DFT results

inward transport of atomic oxygen at the IrSi (011) facet terminated by silicon, axes b < a < c, 1.3 O atoms/nm², from its most stable site up to 2.15 Å deep to that 2.15 to 4.3 Å deep by rev-vdW-DF2 (remark: not checked against measurements) -> overall ΔE‡ (no ZPE correction) 0.76 eV, zero-point vibrational energy (ZPVE) correction to the barrier height -0.04 eV, pre-exp. factor (300 °C) 7.6e+12 s⁻¹
bixbyite In₂O₃, S atom occupying an O lattice site (S(O)), lowest-energy configuration for each charge state by r2SCAN meta-GGA (remark: not checked against measurements) -> transition level ε(0/2+) measured from the VBM 0.77 eV, pressure derivative of the (+2/0) level position above the valence-band maximum -5 meV/GPa, pressure coefficient of E_C − ε(+2/0) 39 meV/GPa
amorphous-phase Ga₂O₃, Ga atom (bonded to 6 O; to 5 O without the defect; 3.97 Å from the defect) at an O vacancy (charge 0; the missing O was bonded to 3 Ga; nearest metals Ga at 1.7 Å, Ga at 1.9 Å, Ga at 3.1 Å, Ga at 3.2 Å and Ga at 3.7 Å) by r2SCAN meta-GGA (remark: such values missed their lab check; a learned potential made the glass; includes a lasting rearrangement of the glass) -> gallium-71 quadrupolar coupling C_Q 12.9 MHz, asymmetry η_Q of the quadrupole coupling tensor 0.40
adsorbed MoOCl₃ on Si-terminated Mo₅Si₃(110) by optB88-vdW//rev-vdW-DF2 (remark: the same calculation in rev-vdW-DF2 missed its lab check; a bond is so stretched that an adsorbate may be little more than its pieces) -> adsorption energy (negative values indicate binding) -3.34 eV, energy of formation from Mo(s), HCl(g), H₂O(g) and H₂(g) -4.09 eV